Simulation summary

## K3Pt4In4 (space group I-43m), (100) surface
r²SCAN results
surface energy: 0.6 J/m^2

## LiSbTe2 (space group R-3m, no. 166), (01-15) surface plane
r2SCAN+rVV10 results
surface energy: 0.4 J/m^2

## Mn2Pd7Au3 (space group Fmmm, no. 69), (001) surface plane
r²SCAN results
surface energy: 1.6 J/m^2

## Y7ScCr8Te8O48 (space group P-1, no. 2), (10-11) surface plane
r2SCAN+U results
remark: may be polar
surface energy: 1.3 J/m^2

## alpha-manganese molybdate (space group C2/m, no. 12), (010) surface plane
r2SCAN+U+rVV10 results
surface energy: 0.5 J/m^2

## OsGe32Si31 (space group P-43m, no. 215), (111) surface plane
r²SCAN results
remark: may be polar
surface energy: 1.4 J/m^2

## Ti4MnRu3 (space group P4/mmm, no. 123), (111) surface plane
r²SCAN results
surface energy: 2.7 J/m^2

## MgBeSe2 (space group Pna21, no. 33), (010) surface plane
r²SCAN results
surface energy: 0.4 J/m^2

## Mg2Zn3SeS4 (space group I-4m2, no. 119), (101) surface plane
r2SCAN+rVV10 results
surface energy: 0.8 J/m^2

## SrAl2Sb2O7 (space group R32), (10-14) surface
r²SCAN results
surface energy: 0.9 J/m^2

## LaBi3S6 (space group P21/m, no. 11), (100) surface plane
r2SCAN+rVV10 results
surface energy: 0.5 J/m^2

## Ag2MgSiSe3S (space group Cm), (001) surface, another cut
r²SCAN results
remark: may be polar
surface energy: 1.0 J/m^2

## NaBaYF6 (space group P3, no. 143), (20-21) surface plane
r²SCAN results
surface energy: 0.5 J/m^2

## Ag8In7ZrTe8Se8 (space group C2, no. 5), (11-1) surface plane
r2SCAN+rVV10 results
remark: perhaps lowered by a distortion
surface energy: 0.4 J/m^2

## Cu3NbTe2Se2 (space group Cmm2, no. 35), (110) surface plane
r2SCAN+rVV10 results
surface energy: 0.6 J/m^2

## LaAlTeO6 (space group P312, no. 149), (10-11) surface plane
r²SCAN results
remark: may be polar
surface energy: 1.4 J/m^2

## BaAl2Te2Se2 (space group Cccm, no. 66), (011) surface plane
r²SCAN results
surface energy: 0.2 J/m^2

## BaSrInSbO6 (space group F-43m, no. 216), (110) surface plane
r²SCAN results
surface energy: 1.5 J/m^2

## rock-salt lead polonide, (210) surface plane
r²SCAN results
surface energy: 0.3 J/m^2

## B2CS (space group I-42d, no. 122), (101) surface plane
r2SCAN+rVV10 results
surface energy: 1.9 J/m^2

## Ag2ZnSnTeS3 (space group Cm), (001) surface
r2SCAN+rVV10 results
remark: may be polar
surface energy: 0.9 J/m^2

## CaSb2S2F4 (space group I4/mmm, no. 139), (114) surface plane
r²SCAN results
remark: perhaps lowered by a distortion
surface energy: 0.3 J/m^2

## Y5SnTe5 (space group C2/m), (010) surface
r2SCAN+rVV10 results
surface energy: 0.6 J/m^2

## Ti2Ge3Si (space group Pmma), (001) surface
r²SCAN results
surface energy: 1.2 J/m^2